First-principles data

TaO$_{2}$ in I4$_{1}$/a, (110) facet, 10.2 Å thick by GGA-PBEsol -> DOS within ~0.2 eV of E$_{F}$ 0.259 states/eV per atom
Sr2Pt4PdGa3 in P-4m2, Zn substituting for Ga (8-fold site), 1 in 12 by r²SCAN-L -> DOS within ~0.4 eV of E$_{F}$ 0.414 states/eV per atom
YScCu$_{2}$Ga$_{2}$ in P$\bar{3}$m1 by r²SCAN -> DOS within ~0.4 eV of E$_{F}$ 0.465 states/eV per atom
Hf$_{6}$C$_{5}$ in R$\bar{3}$m by GAM -> DOS within ~0.4 eV of E$_{F}$ 0.416 states/eV per atom
MgCd$_{3}$Zn$_{2}$S$_{6}$, (10$\bar{1}$0)-cut slab, t$_{film}$ ≈ 12 Å, surface ∥ parent {11-20}_hex by GGA-PBEsol -> electron affinity 4.10 eV
Co$_{2}$NiCu$_{5}$ in Pmm2, neutral Co$_\text{Cu}$ (site 4 of 5), 32-atom simulation cell, with respect to the elemental phases by LDA (remark: doubtful: it includes the strain energy of another functional's geometry) -> defect formation energy 0.55 eV
Ti2TaSb in P42/mmc by GGA-PBEsol -> DOS within ~0.4 eV of E$_{F}$ 1.270 states/eV per atom
Ta3Mo in Pmma, (100) surface, 9.2 Å film by vdW-DF-cx -> vacuum work function 4.37 eV
Sc$_{4}$Ge$_{2}$Sb in I$\bar{4}$2d, Ga$_\text{Sb}$, 1/4 substitution by r²SCAN -> unit-cell edge length a 8.415 angstrom, lattice parameter c 8.305 angstrom, average distance from the dopant site to its 8 nearest neighbors 2.881 angstrom, lattice volume change on a per-atom basis -1.022 %
D022 TiAl3 in I4/mmm, Ru substituting for Al (site 2 of 2), 1 in 27 by r²SCAN -> substitutional energy 0.32 eV
CaBiO2I in Cmcm, (110) surface, 20.9 Å film by HSE12 -> electron affinity 1.97 eV
AgC$_{2}$S$_{2}$O$_{6}$F$_{6}$ in P$\bar{1}$ by HSE06+D3(BJ) -> DOS within ~0.4 eV of E$_{F}$ 0.097 states/eV per atom